Simulation summary

According to DFT-LDA, TiO2 (rutile) ((110) film at -2% biaxial strain, space group Imma, the ideal rutile cell's axes a ≤ b, single domain at 0 K and fixed strain) (remark: the same calculation in r2SCAN+rVV10 missed its lab check; undoped rutile TiO2 comes out much too soft) has an average static dielectric constant of 110, a static k value in the film thickness direction of 132, an a-axis static dielectric constant of 95.1, a static dielectric constant along b of 95.1 and a zero-frequency relative permittivity for E ∥ c of 141.
At the HSE level, monoclinic (P21/c) ZrO2 with Al on 12.5% and Ge on 6.25% of cation sites and compensating vacancies on 3.12% of O sites (zero stress, one Zr26Al4Ge2O62 special quasirandom structure (SQS)) shows a one third of the trace of the static dielectric tensor at fixed strain of 19.3, a lowest principal static dielectric constant at constant strain of 16.9, an intermediate principal low-frequency dielectric constant at constant strain, ionic plus electronic of 19.7 and a maximum principal static dielectric constant, strain-clamped of 21.3.